First-principles data

At the PBEsol level, rock salt GaN with Cr on 8.33% of the cation sites (stress-free, one quasi-random Ga44Cr4N48 cell) (remark: the same calculation in r2SCAN+rVV10 missed its lab check; an electronic state is unsure) shows an energy relative to the wurtzite phase of 670.6 meV per formula unit.
According to r²SCAN+rVV10, magnesium and vanadium co-doped AlN, rocksalt phase, at 8.33% and 4.17% of the cation sites, respectively (fully relaxed, single Al₄₂Mg₄V₂N₄₈ SQS) (remark: this method missed its lab check) has an energy relative to the wurtzite phase of 260.8 meV per formula unit.
According to LDA, Zn+Si co-substituted Al₀.₆₇Sc₀.₃₃N in the zinc blende structure (cation site fractions: Zn 8.33%, Si 8.33%) (fully relaxed, single Al₂₄Sc₁₆Si₄Zn₄N₄₈ SQS) (remark: not checked against measurements) has an energy relative to the wurtzite phase of 72.5 meV per formula unit.
According to LDA, beryllium and zirconium co-doped GaN, rocksalt phase, at 8.33% and 8.33% of the cation sites, respectively (fully relaxed, single Ga₄₀Be₄Zr₄N₄₈ SQS) (remark: the same calculation in r2SCAN+rVV10 missed its lab check) has an energy relative to the wurtzite phase of 681.1 meV per formula unit.
According to HSE06 on r²SCAN+rVV10 geometries, beryllium and germanium co-doped AlN, rocksalt phase, at 12.5% and 12.5% of the cation sites, respectively (fully relaxed, single Al₃₆Be₆Ge₆N₄₈ SQS) (remark: the same calculation in r2SCAN+rVV10 missed its lab check) has an energy relative to the wurtzite phase of 428.2 meV per formula unit.
According to r²SCAN, zinc blende GaN with Zn on 8.33% of the cation sites and Ge on 8.33% of the cation sites (stress-free, one quasi-random Ga40Zn4Ge4N48 cell) (remark: not checked against measurements) has an energy relative to the wurtzite phase of -6.9 meV per formula unit.
According to r²SCAN+rVV10, ZnO, layered hexagonal, buckling suppressed by constraint, cation-site dopants Li (8.33%) and Sc (8.33%) (fully relaxed, single Zn₄₀Li₄Sc₄O₄₈ SQS) (remark: not checked against measurements) has an energy relative to the wurtzite phase of 46.2 meV per formula unit.
According to HSE06 on r²SCAN+rVV10 geometries, GaN, layered hexagonal, buckling suppressed by constraint, cation-site dopants Mg (8.33%) and Ta (4.17%) (fully relaxed, single Ga₄₂Mg₄Ta₂N₄₈ SQS) (remark: not checked against measurements) has an energy relative to the wurtzite phase of 393.4 meV per formula unit.
According to LDA, ZnO in the zinc blende structure with sodium occupying 8.33% of the cation sites and compensating vacancies at 4.17% of the oxygen sites (fully relaxed, single Zn₄₄Na₄O₄₆ SQS) (remark: not checked against measurements) has an energy relative to the wurtzite phase of 15.5 meV per formula unit.